* Y<sub>2</sub>Si<sub>3</sub>Ge<sub>3</sub> (C2/m, no. 12), 2:2 superlattice: r²SCAN average distance from Ge to its 2 nearest neighbors 2.556 Å, average distance from Si to its 2 nearest neighbors 2.469 Å